DFT results

compound  space group  system  method  μ(V) [Bohr magnetons]
Ti2AlN  P63/mmc  interstitial V  PBEsol on r²SCAN geometries  0